First-principles data

[DFT (PBEsol)] Al3PAs2 (space group I-4m2): θ_D from elastic constants = 420.6 K
[DFT (PBEsol)] hafnium (space group Fm-3m): θ_D from elastic constants = 223.9 K; vs measured: Hf (P63/mmc): Debye temperature = 252 K (99.96% purity)
[RPBE] indium aluminum phosphide (InAlP2) (space group P-6m2): θ_D from elastic constants = 279.9 K
[r2SCAN meta-GGA] bct tin (space group I4/mmm): θ_D from elastic constants = 149.6 K; vs measured: Sn (white, I41/amd): Debye temperature = 189 K
[DFT (PBEsol)] RuBi2 (space group Pnnm): θ_D from elastic constants = 254.3 K
[DFT (PBEsol)] NiAs-type AuSn: θ_D from elastic constants = 168.9 K
[DFT (PBE)] zirconium molybdenum silicide (ZrMoSi2) (space group R-3m): θ_D from elastic constants = 352.9 K
[MACE-MPA-0 (machine-learned potential)] Ga3NPAs (space group Cm): θ_D from elastic constants = 333.8 K
[rigid-ion Morse (force field)] SrCaO2 (space group Pnma): θ_D from elastic constants = 371.3 K
[DFT (PBEsol)] rubidium indium gallium selenide (Rb2InGaSe4) (space group I-42m): θ_D from elastic constants = 177.8 K
[DFT (PBEsol)] γ-titanium aluminide (space group P4/mmm): θ_D from elastic constants = 564.3 K
[EAM (force field)] intermetallic CuAl3 (space group P4/mmm): θ_D from elastic constants = 522.6 K